compound, symmetry, functional, formation energy [eV per atom]
Bi₃SbSeTe₅, R3m, PET-OMat-S+D3(BJ) (machine-learned potential), -0.22
In₂La₂Ge, Cmcm, PBEsol, -0.64